With r2SCAN meta-GGA, we obtain for a (100) slab of magnesium aluminum oxide (Mg₅Al₇O₁₆) (P2/m, no. 10) (terminated by 2 O, with 2 Al beneath) a work function of 7.15 eV.
With r2SCAN with HSE06 band edges, we obtain for the Si_{Ga} defect in ordered Ga₀.₂₅Al₀.₇₅N (P4̄3m, no. 215) (in the growth limit that most favours this defect) a formation energy with Fermi level in mid gap of -0.48 eV.